DFT results

In2Ga3P5 (space group R3m) by HSE06+D3(BJ) -> computed band gap 1.68 eV; vs measured: Ga0.6In0.4P (alloy, F-43m): band gap = 1.85 eV (approximate; 30-35 nm film made by In ion implantation of GaP(111) and annealing)
Cd2SeTe (space group P3m1), +0.8% biaxial strain in the (0001) plane by PBEsol -> lattice constant a 4.469 Å, lattice constant c 7.208 Å, density 5.747 g/cm³, mean distance to the nearest neighbour 2.682 Å, shortest distance from Te to its first shell of neighbours 2.772 Å, longest distance from Te to its first shell of neighbours 2.809 Å
gamma-triphosphorus pentanitride (space group Imm2), biaxially strained by -1.2% in the (001) plane by PBEsol -> hole mass (harmonic mean over directions) 1.002 m_e, energy relative to the unstrained cell 5.008 meV/atom, mean in-plane stress, positive in tension -7.084 GPa
Sr2HfZrO6 (space group P21/c), +1.6% biaxial strain in the (001) plane by r2SCAN -> lattice constant a 8.319 Å, lattice constant b 5.873 Å, lattice constant c 5.741 Å, density 6.405 g/cm³, mean distance to the nearest neighbour 2.185 Å, shortest distance from Zr to its first shell of neighbours 2.096 Å
CoCu (space group P3m1), +1.5% biaxial strain in the (0001) plane by PBE -> volume 11.7 Å³/atom
Al2SeS (space group P-6m2), at 1 GPa by PBE+D3(BJ) (remark: without LO-TO splitting) -> top optical phonon 490 cm-1
In4GaSb5 (space group R3m) by PBEsol -> lattice constant a 4.555 Å, lattice constant c 55.81 Å, density 5.653 g/cm³, mean distance to the nearest neighbour 2.769 Å
WMoO5 (space group C2/m), C2/m-type order, 71% pairs of dissimilar atoms by PBEsol -> energy of formation -2.09 eV/atom
molybdenum trioxide-II, ε_[010] = -0.8%, uniaxial by rVV10 -> longest distance from Mo to its first shell of neighbours 1.951 Å, mean transverse strain 0.418 %
Ga7AlP8 (space group P-4m2) by PBEsol+D3(BJ) -> hole mass (harmonic mean over directions) 0.225 m_e
BaPbZr2O6 (space group Pmm2), biaxially strained by +3% in the (100) plane by PBEsol (remark: doubtful) -> hole mass (harmonic mean over directions) 1.459 m_e
Cs2FCl (space group R-3m) by r2SCAN -> energy of formation -2.53 eV/atom
Y3In3AlGaN8 (space group Cm), ε_[001] = -1.2%, uniaxial by LDA -> energy relative to the unstrained cell 1.027 meV/atom, uniaxial stress, positive in tension -2.162 GPa
CaMgPBr (space group R3m) by GLLB-SC -> hole mass (harmonic mean over directions) 0.632 m_e
lanthanum copper oxyselenide (space group P4/nmm), biaxially strained by +2% in the (110) plane by GW (G₀W₀@PBEsol) -> computed smallest direct gap 2.081 eV; vs measured: unstrained LaCuOSe (ZrCuSiAs type, P4/nmm): band gap = 2.8 eV
Cr3Si-type triniobium aluminide by r2SCAN -> lattice constant a 5.180 Å, density 7.305 g/cm³, mean distance to the nearest neighbour 2.666 Å, shortest distance from Nb to its first shell of neighbours 2.590 Å, longest distance from Nb to its first shell of neighbours 3.172 Å; vs measured: a = 5.187 Å (A15, pressed powder fired in helium), density = 7.272 g/cm³ (X-ray)